Computed values

ordered In0.5Al0.5Cl3 [C2, no. 5], +0.5% biaxial strain parallel to (001) | PET-MAD-S 1.6+D3(BJ) (machine-learned potential) | E_strain: 0.299 meV/atom | mean in-plane stress (negative in compression): 0.392 GPa
HfCoGe2 [P4/nmm, no. 129] | PET-OMat-S (machine-learned potential) | lowest optical phonon frequency at Γ (imaginary shown as negative): 92.56 cm^-1
Zr3PdZn2 [P4/mmm] | DFT (PBEsol) | elastic constant C33: 147.8 GPa | elastic constant C44: 49.58 GPa | direction-averaged Drude plasma frequency: 3.649 eV | intraband plasma frequency ωp (E ∥ ab): 3.722 eV | bare c-axis plasma frequency ωp,c: 3.498 eV | orientation-averaged ρλ product: 13.06 10⁻¹⁶ Ω m²
RbReCl6 [R-3, no. 148], +0.5% biaxial strain parallel to (10-10) | DFT (r2SCAN) | average DOS within approximately ±0.2 eV of the Fermi level: 0.530 states/eV per atom | degree of spin polarisation around EF: 100 % | largest local magnetic moment (spin contribution): 1.414 μB | E_strain: 0.106 meV/atom | mean in-plane stress (negative in compression): 0.120 GPa
MoAs (molybdenum monoarsenide) [P-6m2, no. 187], -2% strain applied along the [0001] axis | DFT (r2SCAN) | ab-plane ρ × λ: 13.93 10⁻¹⁶ Ω m² | ρλ figure of merit for c-axis transport: 10.29 10⁻¹⁶ Ω m² | E_strain: 6.624 meV/atom | applied uniaxial stress (σ > 0 for tension): -6.567 GPa
BiSb5O8S [P1, no. 1] | DFT (PBEsol) | relative permittivity εr (electronic contribution, averaged over directions): 7.229 | directionally averaged long-wavelength refractive index: 2.689
CsKLi2S2 [P4mm, no. 99] | MACE-MPA-0 (machine-learned potential) (remark: without LO-TO splitting) | top zone-centre optical mode: 368 cm^-1
Ga2Al2Sb3As [Pmm2, no. 25] | MN15-L | calculated electronic band gap: 0.8 eV
B3PAsSb [Imm2, no. 44], pressure: 6 GPa | PET-MAD-S 1.6 (machine-learned potential) | volume per atom: 14 Å³/atom
Hf2MoIn [P4/mmm, no. 123], pressure: 6 GPa | DFT (r2SCAN) | average DOS within approximately ±0.2 eV of the Fermi level: 0.496 states/eV per atom | average Fermi velocity: 4.586 10⁵ m/s
NaCa4B3N6 [Im-3m, no. 229] | DFT (PBEsol) (remark: without LO-TO splitting) | top zone-centre optical mode: 1757 cm^-1
BaGa2Te4 [P4/nbm, no. 125] | r2SCAN+D3(BJ)-ATM | formation energy from the elements: -0.9 eV atom⁻¹
LiScNiSi [F-43m, no. 216] | rev-vdW-DF2 (remark: without LO-TO splitting) | top zone-centre optical mode: 450 cm^-1
HfNbSi2C4 [P3m1], -1.5% biaxial strain in the (0001) plane | DFT (r2SCAN) (remark: without LO-TO splitting) | top zone-centre optical mode: 826 cm^-1
TaAu [P4/nmm, no. 129] | PET-OMAD-S (machine-learned potential) | lowest optical phonon frequency at Γ (imaginary shown as negative): 55.02 cm^-1
ordered Nb0.875Ta0.125 [I4/mmm, no. 139] | PET-MAD-S 1.6 (machine-learned potential) | volume per atom: 18 Å³/atom
K2CdGeS4 [I-4, no. 82], lattice parameters set to K2CdGeSe4 values | DFT (PBEsol) | lowest optical phonon frequency at Γ (imaginary shown as negative): 41.06 cm^-1 | relative permittivity εr (electronic contribution, averaged over directions): 4.592 | directionally averaged long-wavelength refractive index: 2.143 | double refraction (ne − no): -0.110
VPb2Br6 [C2/m], on the lattice of VPb2I6 | r2SCAN+rVV10 | magnetic moment: 0.3 μB/atom
Pb3Si5 [I-42m] | HSE12 | volume per atom: 26 Å³/atom
Mg2Ge2PBi3 [C2, no. 5], [001]–[010] shear strain: +4.5% | DFT (PBEsol) | calculated electronic band gap: 0.0 eV
rhombohedral tungsten disulphide, [1-100]–[11-20] shear strain: +3% | GFN1-xTB (tight binding) | lowest optical phonon frequency at Γ (imaginary shown as negative): 305.7 cm^-1
Mg2BeP2 [P3m1, no. 156] | DFT (r2SCAN) | mass per unit volume: 2.237 g/cm³ | average nearest-neighbour interatomic distance: 2.387 Å | lattice parameter a: 3.814 Å | unit-cell edge length c: 7.043 Å
Pt2Te [P63/mmc], +1.5% uniaxial strain along [1-100] | CHGNet 0.3.0 (machine-learned potential) | volume per atom: 20 Å³/atom
ScHBrI [P63mc, no. 186], lattice parameters set to YHBrI values | PET-MAD-S 1.6+D3(BJ) (machine-learned potential) | lowest optical phonon frequency at Γ (imaginary shown as negative): 14.54 cm^-1
LaP2O4I [P4/mmm, no. 123] | DFT (PBEsol) | formation energy from the elements: -1.6 eV atom⁻¹
RhPt [Pmmn, no. 59] | DFT (r2SCAN) | resistivity ρ at 300 K: 10 μΩ·cm
CdHg2Te3 [I-4m2, no. 119] | DFT (PBEsol) (remark: without LO-TO splitting) | top zone-centre optical mode: 145 cm^-1
TaPd2 [I4/mmm, no. 139] | MACE-MPA-0 (machine-learned potential) | elastic constant C44: 95.92 GPa | Poisson's ratio (Voigt–Reuss–Hill average): 0.355
Na2AgAsS4 [I-4] | BEEF-vdW | formation energy from the elements: -0.6 eV atom⁻¹
In3Ga3SbAs5 [Pmm2, no. 25] | HISS+SOC | calculated electronic band gap: 0.7 eV
NaLa2TaS6 [P21/c] | DFT (LDA) (remark: doubtful: it includes the strain energy of another functional's geometry) | formation energy from the elements: -1.7 eV atom⁻¹
Cs2LiRhCl6 [P-3m1] | DFT (PBEsol) | calculated electronic band gap: 1.7 eV